ωB97M-V/SMD//B3LYP-D4 predicts that cleavage of the gallium-nitrogen (Ga-N) bond of the GaN model cluster Ga(OH)2(H2O)-NHGa(OH)2(H2O) by H2O2 in water, the O-O bond of H2O2 remaining whole (3 extra explicit H2O, [etchant] = 1 M, incoming ligand coordinates to the metal first) (remark: this method missed its lab check; the metal has fewer neighbors than in many solids, so may react far more easily than its film; the metal may hold too few waters; ωB97M-V's barriers on metals are below measured ones; forms with a further bridge, which can be much lower, were left out) has a continuum solvation term of the activation Gibbs energy ΔG‡ at 25 °C of 34.7 kJ mol⁻¹, a ZPE contribution to ΔG‡ at 25 °C of -4.4 kJ mol⁻¹, a thermal enthalpy contribution to the Gibbs free energy of activation at 25 °C of -1.7 kJ mol⁻¹ and an entropy term (-TΔS) of the free energy barrier at 25 °C of 3.8 kJ mol⁻¹.